Relaxed structures from a DFT study of Ga on Si's site near the interface of SiO2 on the polar faces of GaN

They can include metastable forms and reference structures, such as a clean host or a free molecule. Learned potentials proposed many of the starting structures, and made any amorphous part.

A periodic cell (Ga80H6N75O73Si32, charge +1), relaxed in HSE06:
266
Lattice="11.4786 0 0 -0.4415 11.4701 0 0.483 -0.349 25.1699" pbc="T T T"
N 2.301 8.847 0.449
N 8.456 7.206 0.516
N 4.587 11.117 0.614
N 9.381 4.185 0.722
N 3.219 5.733 0.733
N 0.116 6.479 0.735
N 5.408 8.01 0.702
N 6.243 4.881 0.758
N 10.711 9.563 0.834
N 1.892 0.464 0.857
N 10.312 1.188 0.922
N 7.195 1.925 0.911
N 1.01 3.469 0.867
N 7.716 10.344 0.856
N 4.109 2.721 0.98
Ga 4.071 9.35 1.212
Ga 8.009 5.434 1.259
Ga 1.878 7.063 1.266
Ga 10.252 7.736 1.251
Ga 7.196 8.541 1.324
Ga 1.03 10.091 1.312
Ga 6.755 0.11 1.376
Ga 3.719 0.883 1.356
Ga 8.975 2.431 1.438
Ga 2.763 3.995 1.443
Ga 11.122 4.739 1.368
Ga 4.994 6.202 1.373
Ga 0.562 1.702 1.5
Ga 5.878 3.186 1.527
Ga 9.452 10.887 1.487
N 4.09 9.316 3.225
N 6.752 0.117 3.348
N 3.678 0.89 3.346
N 11.148 4.722 3.335
N 8.059 5.495 3.261
N 4.983 6.254 3.323
N 1.898 7.045 3.262
N 10.251 7.774 3.251
N 7.189 8.532 3.284
N 1.022 10.069 3.284
N 0.584 1.677 3.43
N 8.952 2.436 3.398
N 5.867 3.189 3.449
N 2.766 3.976 3.385
N 9.418 10.842 3.42
Ga 3.215 5.77 3.946
Ga 0.119 6.523 3.896
Ga 8.507 7.259 3.929
Ga 5.413 8.049 3.912
Ga 2.349 8.816 3.923
Ga 10.743 9.538 3.938
Ga 4.546 11.075 3.949
Ga 1.911 0.373 3.956
Ga 10.287 1.166 4.013
Ga 7.192 1.895 3.999
Ga 4.083 2.678 3.999
Ga 0.999 3.472 3.997
Ga 9.374 4.239 3.955
Ga 6.318 4.997 3.969
Ga 7.637 10.311 3.957
N 1.898 0.372 5.921
N 7.181 1.908 5.944
N 1.002 3.458 5.946
N 9.375 4.24 5.916
N 6.311 4.998 5.927
N 3.23 5.757 5.911
N 0.13 6.518 5.885
N 8.51 7.271 5.902
N 5.429 8.046 5.896
N 2.353 8.823 5.898
N 10.752 9.551 5.902
N 7.641 10.316 5.922
N 4.55 11.081 5.925
N 10.291 1.156 5.971
N 4.079 2.688 5.968
Ga 6.763 0.119 6.549
Ga 3.655 0.878 6.536
Ga 0.597 1.659 6.546
Ga 8.947 2.446 6.523
Ga 5.871 3.211 6.53
Ga 2.755 3.988 6.547
Ga 11.146 4.731 6.515
Ga 4.995 6.268 6.548
Ga 1.904 7.038 6.492
Ga 10.273 7.787 6.527
Ga 9.418 10.811 6.531
Ga 8.061 5.505 6.578
Ga 7.194 8.543 6.552
Ga 4.116 9.303 6.56
Ga 1.017 10.074 6.564
N 1.928 7.043 8.438
N 6.775 0.125 8.514
N 3.65 0.881 8.502
N 0.616 1.653 8.523
N 8.937 2.446 8.46
N 5.862 3.219 8.49
N 2.727 3.999 8.54
N 11.142 4.711 8.48
N 5.004 6.264 8.53
N 10.272 7.788 8.492
N 7.206 8.549 8.526
N 9.442 10.8 8.49
N 8.043 5.501 8.552
N 4.131 9.301 8.551
N 1.022 10.085 8.556
Ga 10.274 1.157 9.003
Ga 4.088 2.69 9.005
Ga 0.158 6.516 9
Ga 7.183 1.931 9.104
Ga 0.947 3.439 9.119
Ga 9.373 4.211 9.124
Ga 3.233 5.798 9.118
Ga 2.338 8.796 9.134
Ga 4.563 11.116 9.105
Ga 1.916 0.384 9.223
Ga 6.283 4.973 9.214
Ga 8.518 7.279 9.185
Ga 5.477 8.023 9.184
Ga 10.751 9.535 9.197
Ga 7.683 10.33 9.152
N 10.26 1.181 10.88
N 4.024 2.724 10.924
N 0.23 6.509 10.875
N 7.143 1.945 11.05
N 9.374 4.199 11.07
N 3.245 5.761 11.11
N 2.383 8.78 11.102
N 7.752 10.36 11.105
N 4.552 11.135 11.092
N 6.233 4.941 11.235
N 8.513 7.27 11.162
N 5.492 8.036 11.212
N 10.798 9.479 11.242
N 1.951 0.398 11.294
N 0.914 3.422 11.309
Ga 2.716 3.978 11.356
Ga 4.144 9.331 11.457
Ga 8.938 2.401 11.648
Ga 11.088 4.855 11.643
Ga 6.822 0.154 11.688
Ga 3.773 1.009 11.735
Ga 5.77 3.108 11.71
Ga 10.342 7.599 11.674
Ga 9.543 10.903 11.665
Ga 0.435 1.524 11.754
Ga 8.037 5.452 11.76
Ga 1.886 7.002 11.75
Ga 4.972 6.264 11.924
Ga 7.281 8.619 11.881
Ga 1.093 10.025 11.919
O 10.61 6.097 13.065
O 10.976 0.329 13.166
O 4.908 2.058 13.156
H 1.669 6.835 13.28
O 6.637 -0.13 13.427
O 8.925 1.943 13.391
O 8.169 5.365 13.547
O 7.321 8.946 13.671
O 1.447 9.719 13.662
O 4.768 6.33 13.755
Si 9.819 0.915 14.242
Si 9.587 5.578 14.258
Si 7.049 10.379 14.391
H 1.971 5.888 14.562
O 8.504 11.091 14.693
Si 4.989 2.459 14.757
O 6.064 3.66 14.849
O 10.174 4.198 14.812
O 3.182 8.093 14.866
Si 2.357 9.508 14.956
O 3.511 10.649 14.957
O 3.499 3.058 15.072
Si 4.016 6.755 15.091
O 2.663 5.561 15.173
O 10.59 1.665 15.429
O 9.647 6.741 15.367
O 0.975 3.487 15.473
O 5.303 1.234 15.733
O 6.074 10.295 15.692
Si 2.433 3.955 15.846
Si 10.87 3.203 15.895
O 7.337 5.836 16.033
Si 4.698 11.102 15.985
Si 6.84 4.262 16.178
O 1.516 9.499 16.307
O 4.712 6.679 16.527
Si 8.514 6.868 16.518
O 7.972 3.258 16.596
O 8.196 8.449 16.706
O 10.484 9.801 16.852
O 5.649 4.393 17.293
O 10.572 3.424 17.43
O 2.667 4.18 17.37
Si 0.464 9.53 17.523
Si 9.024 9.578 17.545
O 4.205 10.778 17.477
O 8.09 10.866 17.755
Si 5.287 5.861 17.873
O 9.068 6.371 17.941
Ga 8.894 3.169 18.197
O 0.532 8.095 18.29
O 0.881 10.737 18.53
O 6.551 6.476 18.679
Si 2.736 4.81 18.865
O 4.053 5.747 18.901
O 9.466 9.13 19.044
Si 4.425 11.197 19.036
Si 8.006 0.198 19.102
O 8.616 1.643 19.079
O 1.44 5.718 19.134
O 6.404 0.108 19.193
Si 8.059 5.953 19.161
O 4 1.075 19.284
O 8.173 4.389 19.344
Si 0.958 7.201 19.578
O 2.872 3.54 19.81
O 3.95 9.95 19.98
Si 1.159 -0.2 20.063
O 1.667 1.313 20.313
Si 3.132 2.022 20.267
O 2.232 7.92 20.258
Si 9.457 10.036 20.397
O 8.079 10.845 20.423
O 8.51 6.751 20.493
O 10.649 11.125 20.468
O 11.202 6.986 20.618
Si 2.811 9.276 20.925
O 1.597 10.334 21.037
Si 9.776 7.327 21.305
O 9.653 8.921 21.531
O 3.961 2.203 21.641
O 5.321 0.042 22.342
O 3.22 8.872 22.452
Si 4.821 1.491 22.794
O 9.658 6.714 22.833
O 5.71 8.956 23.435
O 4.922 4.476 23.519
O 1.107 7.646 23.549
O 6.035 2.242 23.569
O 11.073 4.569 23.572
O 2.33 5.043 23.578
O 9.765 2.221 23.654
O 8.369 4.422 23.675
O 6.967 6.554 23.669
O 7.781 -0.259 23.837
O 1.112 1.173 23.758
O 4.272 6.908 23.828
O 8.312 8.62 23.827
Si 2.291 8.685 23.782
Ga 5.597 10.701 23.766
O 3.685 1.068 23.947
Ga 0.762 5.89 23.933
Si 8.526 7.033 23.937
O 1.687 10.2 23.882
O 9.905 10.639 23.864
Ga 6.606 4 23.955
Ga 10.846 0.882 24.105
Si 9.793 3.761 24.064
Si 3.778 5.38 24.102
Si 5.735 7.552 24.098
Si 2.321 0.28 24.264
Si 8.438 10.15 24.253
H 1.501 3.068 25.014
H 11.135 9.333 24.989
H 7.652 1.546 25.056
H 4.668 2.389 25.135

A periodic cell (Ga159H12N150O146Si65, net moment 1 μB), relaxed in HSE06:
532
Lattice="11.0371 11.4701 0 -11.9201 11.4701 0 0.483 -0.349 25.1699" pbc="T T T"
N -9.175 8.861 0.45
N 2.3 8.859 0.445
N -3.021 7.215 0.517
N -3.464 18.693 0.515
N -6.885 11.124 0.617
N 4.589 11.128 0.616
N -2.101 4.193 0.713
N 3.222 5.744 0.725
N 0.116 6.489 0.729
N -6.067 8.021 0.7
N 5.408 8.024 0.699
N -2.539 15.669 0.709
N 2.779 17.214 0.724
N -0.324 17.964 0.728
N -0.771 9.575 0.833
N -5.673 16.363 0.753
N 5.803 16.36 0.752
N -1.21 21.048 0.836
N -1.166 1.203 0.923
N 1.009 3.481 0.861
N -3.759 10.356 0.852
N 7.715 10.365 0.86
N -10.027 11.946 0.86
N 1.445 11.942 0.855
N -1.612 12.671 0.914
N -4.724 13.406 0.909
N 6.752 13.407 0.909
N 0.566 14.95 0.858
N -7.81 14.203 0.977
N 3.666 14.201 0.972
Ga -7.405 9.359 1.227
Ga 4.069 9.361 1.223
Ga -3.469 5.443 1.27
Ga 1.879 7.073 1.271
Ga -1.225 7.747 1.261
Ga -4.281 8.554 1.334
Ga 7.194 8.559 1.333
Ga -10.45 10.104 1.323
Ga 1.027 10.1 1.322
Ga -3.908 16.919 1.267
Ga 1.438 18.544 1.272
Ga -1.667 19.22 1.26
Ga -2.505 2.443 1.447
Ga 2.762 4.006 1.443
Ga -0.359 4.749 1.371
Ga 4.996 6.214 1.376
Ga -5.16 11.592 1.39
Ga 6.311 11.596 1.395
Ga -8.199 12.365 1.363
Ga 3.272 12.365 1.361
Ga -2.946 13.917 1.442
Ga 2.32 15.476 1.44
Ga -0.799 16.223 1.369
Ga 4.554 17.682 1.377
Ga 0.564 1.716 1.508
Ga -2.027 10.9 1.497
Ga 9.452 10.902 1.498
Ga 0.118 13.184 1.503
Ga -6.041 14.668 1.53
Ga 5.434 14.667 1.531
N -1.231 7.786 3.249
N -7.389 9.328 3.225
N 4.087 9.328 3.223
N -1.672 19.257 3.248
N -0.336 4.734 3.327
N -3.424 5.506 3.259
N -6.495 6.266 3.317
N 4.983 6.267 3.316
N 1.895 7.057 3.253
N -4.291 8.545 3.284
N 7.186 8.546 3.284
N -10.458 10.081 3.284
N 1.018 10.08 3.284
N -8.242 12.371 3.34
N 3.232 12.371 3.339
N -0.776 16.205 3.325
N -3.864 16.978 3.258
N 1.454 18.528 3.253
N 0.581 1.688 3.427
N 2.764 3.988 3.375
N -2.064 10.856 3.42
N 9.414 10.856 3.421
N -5.169 11.6 3.35
N 6.305 11.601 3.352
N 0.137 13.158 3.423
N -2.971 13.92 3.394
N 8.506 13.919 3.397
N -6.054 14.672 3.443
N 5.422 14.672 3.443
N 2.321 15.458 3.373
Ga 3.213 5.781 3.949
Ga 0.117 6.533 3.905
Ga -2.975 7.27 3.939
Ga -6.067 8.059 3.925
Ga 5.409 8.06 3.922
Ga -9.132 8.827 3.931
Ga 2.344 8.826 3.931
Ga -0.74 9.55 3.948
Ga 2.772 17.251 3.949
Ga -0.324 18.004 3.904
Ga -3.417 18.742 3.937
Ga -1.18 21.022 3.946
Ga -1.193 1.18 4.026
Ga 0.997 3.485 4
Ga -2.108 4.251 3.966
Ga -5.166 5.007 3.982
Ga -3.845 10.324 3.972
Ga 7.632 10.326 3.971
Ga -6.935 11.089 3.962
Ga 4.539 11.089 3.962
Ga -10.01 11.857 3.968
Ga 1.465 11.857 3.967
Ga -1.636 12.651 4.026
Ga -4.731 13.381 4.011
Ga 6.745 13.381 4.012
Ga -7.838 14.161 4.004
Ga 3.638 14.16 4.004
Ga 0.554 14.955 3.998
Ga -2.549 15.722 3.963
Ga -5.607 16.479 3.98
N 0.995 3.469 5.93
N -2.11 4.252 5.915
N -5.176 5.009 5.928
N 3.226 5.77 5.895
N 0.124 6.529 5.877
N -2.975 7.282 5.901
N -6.054 8.056 5.897
N 5.421 8.057 5.894
N -9.128 8.835 5.891
N 2.348 8.834 5.892
N -0.734 9.563 5.9
N -3.844 10.328 5.927
N 7.633 10.33 5.924
N -6.933 11.096 5.926
N 4.542 11.095 5.925
N -10.026 11.858 5.92
N 1.45 11.858 5.92
N -4.746 13.392 5.947
N 6.73 13.392 5.947
N 0.553 14.94 5.929
N -2.551 15.722 5.913
N -5.617 16.48 5.927
N 2.786 17.24 5.894
N -0.316 17.999 5.876
N -3.417 18.754 5.899
N -1.173 21.035 5.897
N -1.636 12.641 5.973
N 9.843 12.64 5.971
N -7.844 14.17 5.953
N 3.633 14.17 5.954
Ga -0.333 4.738 6.528
Ga 1.903 7.044 6.501
Ga -1.211 7.796 6.535
Ga -2.066 10.825 6.544
Ga 9.413 10.825 6.54
Ga -2.982 13.931 6.538
Ga 8.495 13.929 6.535
Ga -0.776 16.209 6.527
Ga 1.465 18.516 6.499
Ga -1.651 19.269 6.529
Ga 0.593 1.679 6.562
Ga 2.749 4 6.553
Ga -3.427 5.515 6.591
Ga 4.982 6.278 6.567
Ga -4.291 8.552 6.568
Ga 7.184 8.554 6.562
Ga -7.367 9.317 6.571
Ga 4.109 9.316 6.57
Ga 1.013 10.086 6.57
Ga -5.164 11.604 6.565
Ga 6.312 11.605 6.564
Ga -8.269 12.369 6.553
Ga 3.207 12.369 6.552
Ga 0.152 13.15 6.564
Ga -6.063 14.694 6.552
Ga 5.415 14.694 6.554
Ga 2.307 15.472 6.552
Ga -3.868 16.985 6.588
Ga 4.542 17.748 6.569
Ga 0.573 21.557 6.569
N 1.925 7.048 8.429
N 1.49 18.521 8.425
N 0.606 1.671 8.519
N 2.718 4.012 8.493
N -0.34 4.718 8.471
N 4.987 6.275 8.53
N -1.218 7.8 8.488
N -4.28 8.559 8.533
N 7.193 8.562 8.524
N -7.35 9.318 8.546
N 4.124 9.317 8.545
N 1.014 10.095 8.546
N -2.045 10.815 8.495
N 9.433 10.814 8.489
N -5.154 11.611 8.52
N 6.321 11.612 8.519
N -8.277 12.374 8.505
N 3.2 12.375 8.504
N 0.166 13.145 8.523
N -2.998 13.932 8.467
N 8.478 13.927 8.462
N -6.076 14.702 8.499
N 5.402 14.703 8.501
N 2.277 15.486 8.493
N -0.784 16.19 8.471
N 4.549 17.746 8.532
N -1.657 19.275 8.481
N 0.576 21.565 8.544
N -3.447 5.512 8.554
N -3.888 16.982 8.552
Ga 0.156 6.522 8.995
Ga -1.652 12.648 9.009
Ga 9.825 12.646 9.005
Ga -0.281 17.997 8.985
Ga -2.108 4.223 9.124
Ga 2.331 8.798 9.135
Ga -6.93 11.136 9.117
Ga 4.545 11.135 9.117
Ga -4.756 13.42 9.123
Ga 6.721 13.421 9.124
Ga -7.87 14.202 9.057
Ga 3.607 14.202 9.055
Ga -2.549 15.698 9.133
Ga 1.892 20.27 9.135
Ga 0.975 3.463 9.178
Ga 3.212 5.774 9.167
Ga -2.968 7.285 9.196
Ga -6.016 8.028 9.201
Ga 5.46 8.028 9.197
Ga -0.732 9.545 9.201
Ga -3.805 10.343 9.164
Ga 7.672 10.344 9.157
Ga -10.013 11.868 9.218
Ga 1.466 11.867 9.218
Ga 0.534 14.941 9.176
Ga -5.656 16.458 9.232
Ga 5.823 16.458 9.237
Ga 2.775 17.249 9.17
Ga -3.411 18.762 9.18
Ga -1.172 21.02 9.195
N -0.214 18.004 10.847
N 0.218 6.521 10.861
N -1.681 12.662 10.889
N 9.792 12.659 10.882
N -7.929 14.232 10.942
N 3.543 14.233 10.939
N -2.123 4.207 11.061
N 3.223 5.766 11.089
N -9.103 8.809 11.083
N 2.371 8.804 11.083
N -3.736 10.371 11.111
N 7.739 10.375 11.103
N -6.941 11.155 11.099
N 4.531 11.153 11.098
N -4.792 13.428 11.067
N 6.681 13.428 11.073
N -2.565 15.689 11.084
N 2.79 17.243 11.093
N -3.413 18.757 11.145
N 0.896 3.432 11.198
N -2.971 7.27 11.175
N -5.993 8.056 11.22
N 5.481 8.054 11.217
N -0.687 9.486 11.235
N 0.453 14.92 11.202
N -5.702 16.431 11.245
N -1.125 20.969 11.232
N -9.989 11.88 11.277
N 1.486 11.88 11.281
N 5.776 16.428 11.251
Ga -7.347 9.346 11.462
Ga 4.126 9.344 11.458
Ga -0.377 4.844 11.597
Ga -0.818 16.343 11.595
Ga -1.574 19.089 11.642
Ga 0.435 1.577 11.684
Ga -1.132 7.598 11.66
Ga -1.94 10.908 11.666
Ga 9.537 10.914 11.662
Ga -5.117 11.636 11.7
Ga 6.355 11.631 11.69
Ga -8.171 12.519 11.712
Ga 3.306 12.521 11.726
Ga 0.002 13.061 11.663
Ga -2.999 13.886 11.657
Ga 8.479 13.887 11.654
Ga -6.194 14.594 11.714
Ga 5.276 14.591 11.712
Ga 2.714 3.999 11.778
Ga -3.457 5.448 11.77
Ga 1.891 7.001 11.77
Ga 2.277 15.478 11.776
Ga -3.906 16.947 11.757
Ga 1.454 18.478 11.767
Ga 4.907 6.269 11.943
Ga -4.208 8.623 11.881
Ga 7.27 8.625 11.868
Ga 1.091 10.033 11.915
Ga 0.656 21.509 11.917
Ga 4.474 17.743 11.953
O -1.313 17.637 13.022
O -0.851 6.039 13.053
O -1.001 11.759 13.179
O 10.512 11.796 13.167
O -6.992 13.546 13.202
O 4.425 13.512 13.195
H 2.718 3.918 13.306
H 1.668 6.935 13.282
H 2.288 15.407 13.307
H 1.239 18.404 13.281
O -5.292 11.273 13.431
O 6.198 11.304 13.428
O -3.033 13.401 13.405
O 8.505 13.46 13.415
O -3.28 5.278 13.558
O -3.75 16.913 13.557
O -4.074 8.932 13.675
O 7.413 8.949 13.66
O -9.99 9.77 13.661
O 1.471 9.757 13.658
O 4.757 6.361 13.764
O 4.357 17.855 13.78
Si -1.864 5.562 14.245
Si -2.133 12.362 14.233
Si 9.382 12.395 14.236
Si -2.304 17.105 14.202
Si -4.422 10.34 14.402
Si 7.073 10.36 14.385
O -1.716 15.667 14.648
O 8.493 11.125 14.729
O -3.01 11.109 14.774
Si -6.93 13.898 14.81
Si 4.508 13.872 14.801
O 3.123 8.038 14.927
O -8.308 8.079 14.918
O -5.837 15.113 14.921
O 5.615 15.073 14.874
O -1.308 4.242 14.967
Si -9.089 9.494 14.952
Si 2.363 9.463 14.951
O -7.938 10.646 14.985
O 3.54 10.591 14.976
Si 3.897 6.632 15.101
Si 3.498 18.143 15.116
O 2.781 5.448 15.295
O -1.867 6.8 15.287
O -8.395 14.368 15.302
O 3.066 14.377 15.33
O 2.385 16.954 15.305
O -1.355 13.153 15.419
O -2.19 18.168 15.411
O -0.898 1.665 15.453
O 0.541 14.973 15.608
O 0.988 3.452 15.717
O -5.389 10.221 15.708
O 6.108 10.229 15.695
O 4.958 12.638 15.726
O -6.472 12.663 15.734
Si -1.034 14.701 15.727
Si -0.586 3.18 15.941
Si 2.498 3.985 15.918
Si 2.05 15.495 15.902
O -4.122 5.807 16.031
Si 4.734 11.047 15.974
Si -6.737 11.078 15.988
O -4.523 17.339 16.03
Si -5.073 15.811 16.172
Si 6.325 15.753 16.164
O 1.493 9.54 16.296
O 1.092 21.023 16.307
Si -2.971 6.901 16.449
O 4.766 6.709 16.503
O -6.691 6.762 16.536
Si -3.341 18.356 16.526
O -3.874 14.789 16.621
O -3.308 8.47 16.691
O 8.276 8.47 16.697
O 7.451 14.741 16.708
O -1.013 9.829 16.878
O -1.401 21.36 16.881
O -1.636 15.074 17.247
O 5.163 15.882 17.29
O -6.167 15.917 17.367
O -1.143 3.311 17.473
O 2.696 4.065 17.495
Si -2.478 9.589 17.539
Si 0.465 9.555 17.513
Si 9.053 9.634 17.524
O -7.225 10.81 17.502
O 4.247 10.772 17.489
O 2.109 15.58 17.49
Si 0.067 21.056 17.524
O 8.093 10.922 17.703
O -3.399 10.89 17.784
Si 4.82 17.371 17.85
Si 5.285 5.94 17.851
O -2.378 6.405 17.869
Si -2.672 3.165 18.049
O -2.852 17.851 17.976
O 0.519 8.135 18.312
O 0.09 19.624 18.304
Ga -3.235 14.673 18.35
O -10.542 10.781 18.547
O 0.883 10.766 18.522
O -4.889 6.375 18.699
O 6.544 6.582 18.674
O 8.107 13.249 18.814
Si 2.773 4.83 18.895
O 4.077 5.789 18.904
Si 2.276 16.308 18.905
O 3.598 17.248 18.895
O -2.077 9.101 19.037
O 9.429 9.217 19.049
Si 4.425 11.25 19.024
Si -7.046 11.259 19.046
Si 7.553 11.748 19.004
O -3.133 4.312 19.105
O 1.472 5.757 19.136
Si -3.353 5.92 19.071
Si -3.912 11.663 19.141
O -3.261 13.112 19.141
O -5.507 11.659 19.239
O 5.966 11.693 19.172
O 0.993 17.244 19.214
Si -3.902 17.526 19.186
O -7.904 12.615 19.289
O 3.54 12.588 19.273
O -3.826 15.951 19.442
Si 0.993 7.235 19.577
Si 0.521 18.744 19.6
O 2.433 15.077 19.919
O 2.919 3.639 19.951
O -7.508 10.017 20.005
O 3.991 10.011 20.001
Si -10.714 11.335 20.068
Si 0.721 11.285 20.054
O 2.261 7.979 20.244
O 1.687 1.387 20.304
O 1.195 12.817 20.285
Si 2.67 13.527 20.274
Si -8.761 13.56 20.293
O 1.791 19.475 20.273
Si -2.029 9.998 20.393
Si 9.465 10.147 20.381
O -3.391 10.842 20.449
O 8.148 11.072 20.356
O -2.875 6.57 20.462
O -0.822 11.07 20.463
O 10.691 11.189 20.459
O -3.429 18.321 20.505
O -0.23 6.998 20.637
O -0.736 18.579 20.629
Si 2.842 9.324 20.931
Si -8.647 9.345 20.952
O 1.633 10.391 21.034
O -9.846 10.422 21.071
Si -1.676 7.269 21.301
Si -2.162 18.904 21.317
O -1.875 8.858 21.503
O -2.331 20.502 21.527
O 3.505 13.645 21.65
O -7.929 13.672 21.669
O 4.9 11.512 22.349
O -6.569 11.515 22.358
O -8.242 8.918 22.472
O 3.227 8.903 22.457
O -1.824 6.697 22.834
Si -7.077 12.956 22.817
Si 4.377 12.95 22.801
O -2.264 18.255 22.825
O -5.74 8.96 23.425
O 5.711 8.967 23.428
O 4.931 4.491 23.511
O 1.12 7.646 23.534
O 4.487 15.966 23.505
O 0.684 19.127 23.533
O -1.694 2.229 23.633
O -0.407 4.58 23.564
O 2.337 5.046 23.571
O -5.871 13.721 23.589
O -2.132 13.717 23.627
O 5.584 13.721 23.565
O -0.86 16.081 23.551
O 1.893 16.525 23.569
O -3.115 4.403 23.65
O -4.5 6.567 23.669
O 6.971 6.573 23.666
O 0.674 12.651 23.747
O -3.55 15.905 23.653
O 1.123 1.185 23.752
O 4.274 6.919 23.82
O -3.137 8.634 23.821
O 8.3 8.647 23.836
Si 2.293 8.695 23.785
Ga -5.872 10.699 23.791
O -1.569 10.658 23.842
Ga 5.599 10.708 23.79
O -4.129 11.22 23.831
O 7.343 11.229 23.827
O 3.837 18.393 23.821
Si 1.856 20.173 23.795
Ga 0.77 5.892 23.939
Si -2.945 7.048 23.945
O -9.81 10.208 23.89
O 1.668 10.202 23.877
O 9.906 10.657 23.865
Ga 0.328 17.376 23.936
Si -3.397 18.532 23.945
O -8.222 12.525 23.955
O 3.247 12.521 23.95
Ga -5.31 15.486 23.967
Ga 6.16 15.476 23.968
Ga -0.619 0.896 24.119
Si -1.685 3.766 24.06
Si 3.783 5.389 24.099
Si -5.737 7.561 24.101
Si 5.734 7.566 24.1
Ga -1.072 12.37 24.108
Si -2.124 15.254 24.055
Si 3.34 16.864 24.098
Si -3.03 10.163 24.254
Si 8.439 10.175 24.263
Si -9.597 11.757 24.272
Si 1.872 11.751 24.267
H 1.5 3.076 25.009
H -0.344 9.346 24.988
H 1.058 14.546 25.006
H -0.785 20.821 24.992
H -4.272 13.025 25.055
H 7.211 13.022 25.055
H -7.248 13.871 25.133
H 4.228 13.867 25.127
